Calculations on Y4Po3Te in Pm-3m with PET-MAD-S 1.6 (machine-learned potential) (remark: doubtful: the cell and its end members may not have kept one structure) yield an energy of mixing from YPo and YTe in the Fm-3m structure of 8.858 meV/atom.